{"compound": "Ga2O3 (amorphous)", "system": "O atom (bonded to 3 Ga; 3.39 Å from the defect) at an O vacancy holding one H (charge +1; as H on metal; the missing O was bonded to 3 Ga; nearest metals Ga at 1.7 Å, Ga at 1.9 Å, Ga at 2.5 Å, Ga at 3.1 Å and Ga at 3.5 Å)", "method": "LAK on r2SCAN geometries", "remark": "such values missed their lab check; a learned potential made the glass", "NQCC C_Q for ¹⁷O [MHz]": 5.42}